cubic Cu₃ZnMn₄O₁₂ (Im3̄, No. 204) by r²SCAN+U => formation energy from the elements -1.45 eV atom⁻¹
monoclinic Cu₃Au₄ (C2/m, No. 12) by DFT (r2SCAN) => formation energy from the elements 0.03 eV atom⁻¹
monoclinic K₃TlIn₂Br₆ (C2/m, No. 12) by r²SCAN+rVV10 => formation energy from the elements -1.36 eV atom⁻¹
orthorhombic CmSb₃O₉ (Cmcm, No. 63) by DFT (r2SCAN) => formation energy from the elements -1.93 eV atom⁻¹